Computed values

reactant complex of the gas-phase abstraction Ru(MeCp)2 + NH2 → Ru(cyclo[C(CH2)CHCHCHCH])(MeCp) + NH3, spin-1/2 state | r2SCAN-D4//ωB97X-D3(BJ) (remark: not checked against measurements) | enthalpy relative to the separated reactants at 298 K: -8.5 kJ mol⁻¹